First-principles data

When the etch step *InF + F2(g) → *InF-F + F (on 1 P), where F is shared with In (F2 splitting its F-F bond; once the site has reacted with 1 F2) on bare InP(110) (1.47 nm² cell) is calculated with rev-vdW-DF2//r2SCAN+rVV10 (remark: not checked against measurements; a barrierless path may exist; a higher saddle may lie on the way; a lower path may exist; the saddle covers only a later part of the step; the saddle covers only part of the step), the activation energy of the reverse reaction is 0.08 eV.